Simulation summary

compound  case  functional  remark  result
atomic nitrogen incorporated interstitially just below the Si-terminated (011) facet of PtSi  cell axes with b < a < c, 1.3 N/nm², most stable site 2.37–4.73 Å below the surface  rev-vdW-DF2  -  N height above the topmost atoms of the clean surface -4.68 Å; shortest d(N–Si) 1.76 Å; shortest d(N–Pt) 2.12 Å; net Bader charge of N -1.99 e
atomic nitrogen incorporated interstitially just below the Al-terminated (110) facet of Al3Ta  weakest-bound of 3 N_ads per cell (4.3 nm⁻²) taken to its lowest-energy N_sub site ≤ 2.15 Å deep, the rest remaining N_ads  rev-vdW-DF2  -  N height above the topmost atoms of the clean surface -0.77 Å; shortest d(N–Al) 1.86 Å; shortest d(N–Ta) 2.02 Å; distance from N to its nearest N neighbor in the adlayer 2.79 Å; net Bader charge of N -2.13 e
transition state for nitrogen diffusion into ferromagnetic nickel(111)  N adlayer at 4.2 atoms nm⁻², 2 per cell, its weakest-bound atom between the most stable site no deeper than 2.15 Å and the most stable site 2.15–4.3 Å deep, other adatoms left on the surface  rev-vdW-DF2  -  N height above the topmost atoms of the clean surface -2.12 Å; shortest d(N–Ni) 1.69 Å; distance from N to its nearest N neighbor in the adlayer 4.31 Å; net Bader charge of N -0.84 e; change in the slab's total magnetization -4.9 μB
one N-for-Sc substitution 4.8 Å deep in ScSi(010) with Sc termination  c < a < b setting, N moves off the lattice site on relaxation  rev-vdW-DF2  run without spin, though it may be magnetic; metastable, as the impurity lies lower away from the site  N height above the topmost atoms of the clean surface -4.09 Å; N off-centering distance 2.20 Å; shortest d(N–Si) 1.85 Å; shortest d(N–Sc) 2.08 Å; net Bader charge of N -1.76 e; maximum relaxation distance of any host atom 0.44 Å
subsurface N (interstitial) at stepped Ru(10-15)  weakest-bound of 10 N_ads per cell (9.9 nm⁻²) taken to its lowest-energy N_sub site ≤ 2.15 Å deep, the rest remaining N_ads  rev-vdW-DF2  -  N height above the topmost atoms of the clean surface -1.73 Å; shortest d(N–Ru) 1.92 Å; distance from N to its nearest N neighbor in the adlayer 3.07 Å; net Bader charge of N -0.86 e
subsurface interstitial N under the Si-terminated C49-TiSi2(021) surface  axes a < c < b, the most weakly bound atom of an adsorbed layer of 4.9 N atoms/nm² (4 per cell), with the others left on the surface, most stable site up to 2.37 Å deep  rev-vdW-DF2  the real surface would probably be partly covered by its own adatoms  N height above the topmost atoms of the clean surface -0.44 Å; shortest d(N–Si) 1.81 Å; shortest d(N–Ti) 2.06 Å; distance from N to its nearest N neighbor in the adlayer 2.67 Å; net Bader charge of N -1.91 e
saddle-point configuration for an inward N hop at the W(100) surface  1.2 nitrogen atoms nm⁻², on the path linking the energetically preferred shallow (≤ 2.15 Å) and deeper (2.15–4.3 Å) subsurface positions  rev-vdW-DF2  -  N height above the topmost atoms of the clean surface -2.77 Å; shortest d(N–W) 1.96 Å; net Bader charge of N -1.42 e